With DD-RSH-CAM, we obtain for the point defect P_{Ga} in GaSb-I a dNN(P–Sb) at q = +2 of 2.61 Å, a displacement of P from the lattice site in charge state +2 of 0.02 Å, a dNN(P–Sb) at q = +1 of 2.61 Å and a displacement of P from the lattice site in charge state +1 of 0.05 Å.